DFT results

With mBEEF, we obtain for MgHg4S5 (R3m) a formation energy per atom of -0.45 eV atom⁻¹. Calculations on InAl5AsSb5 (P3m1) (+3% biaxial strain in the (11-20) plane) with TM yield an energy difference ΔE with respect to the unstrained lattice of 17.45 meV per atom and an average in-plane stress (tensile positive) of 3.185 GPa. With OFR2, we obtain for γ-TiAl ([001], [110] shear strain component = +2.4%) an average DOS within approximately ±0.2 eV of the Fermi level of 0.852 states/eV per atom, an average Fermi velocity of 3.826 10⁵ m/s, an energy difference ΔE with respect to the unstrained lattice of 3.540 meV per atom and a shear component of the stress tensor of 2.961 GPa. With r2SCAN meta-GGA, we obtain for Mg2NbAu3 (P4/mmm) an average DOS within approximately ±0.4 eV of the Fermi level of 0.424 states/eV per atom and an ω_max(Γ) of the simulation cell of 296.6 cm^-1. With GW (G0W0@PBEsol), we obtain for Cd4Zn2Se3STe2 (C2) a calculated band gap of 1.10 eV. Calculations on CdZn3S2Se2 (Pm) with DFT (PBEsol) yield a bulk modulus K of 67 GPa. Calculations on NaP3 (I4/mcm) with r²SCAN+D3(BJ)-ATM (remark: doubtful) yield a ⟨ε∞⟩ of 8.887 and a mean long-wavelength refractive index of 2.981. With r2SCAN meta-GGA, we obtain for SiC (I212121) a G_VRH of 139.1 GPa, a polycrystalline Young's modulus (Hill) of 335.3 GPa, a Voigt-Reuss-Hill Poisson ratio ν_VRH of 0.206, an empirically predicted hardness HV of 21.00 GPa, a longitudinal sound velocity vl (polycrystalline) of 11.13 km/s and an aggregate shear-wave velocity VS of 6.773 km/s. Measurements on SiC (4-layer polytype, P63mc) find a Young's modulus of 440 GPa (ceramic, mixed 4H/6H, powder with 0.22 wt% O, 3.19 g/cm3). Measurements on SiC (phase not stated) find a Knoop hardness of 2480 kgf/mm² (100 g load), a longitudinal speed of sound of 12.2 km/s (ceramic, average over several tests, plate impact tests) and a transverse speed of sound of 7.3 km/s. Measurements on SiC (α, P63mc) find a shear modulus of 177 GPa (ceramic, sintered) and a Poisson's ratio of 0.14.